When Na2Cu4S3 (space group C2/m) is calculated with r²SCAN+SOC, the valence spin splitting is 0.00 meV, the valence spin splitting coefficient α is 0.00 eV Å, the conduction spin splitting is 0.00 meV and the conduction spin splitting coefficient α is 0.00 eV Å.

When C12H21NO2 (space group Cc, No. 9) is calculated with r²SCAN+SOC, the valence spin splitting is 0.00 meV and the conduction spin splitting is 0.00 meV.

When PaAgLi2S4 (space group P2/m, No. 10) is calculated with r²SCAN+SOC, the valence spin splitting is 0.00 meV, the valence spin splitting coefficient α is 0.00 eV Å, the conduction spin splitting is 0.00 meV and the conduction spin splitting coefficient α is 0.00 eV Å.

We ran r²SCAN+SOC on ordered Cs0.5Na0.5Br (space group P4/nmm, No. 129) and found that its valence spin splitting is 0.00 meV, its valence spin splitting coefficient α is 0.00 eV Å, its conduction spin splitting is 0.00 meV and its conduction spin splitting coefficient α is 0.00 eV Å.

We ran r²SCAN+SOC on KAuN4O12 (space group P2_1/c, No. 14) and found that its valence spin splitting is 0.00 meV, its valence spin splitting coefficient α is 0.00 eV Å, its conduction spin splitting is 0.00 meV and its conduction spin splitting coefficient α is 0.00 eV Å.

We ran r²SCAN+SOC on AgPH2S4 (space group P1, No. 1) and found that its valence spin splitting is 0.00 meV, its valence spin splitting coefficient α is 0.08 eV Å and its conduction spin splitting is 1 meV.

We ran r²SCAN+SOC on CeNa8O6 (space group R-3, No. 148) and found that its valence spin splitting is 0.00 meV, its valence spin splitting coefficient α is 0.00 eV Å, its conduction spin splitting is 0.00 meV and its conduction spin splitting coefficient α is 0.00 eV Å.

We ran r²SCAN+SOC on MoLa2SiO8 (space group P2_1/c, No. 14) and found that its valence spin splitting is 0.00 meV, its valence spin splitting coefficient α is 0.00 eV Å, its conduction spin splitting is 0.00 meV and its conduction spin splitting coefficient α is 0.00 eV Å.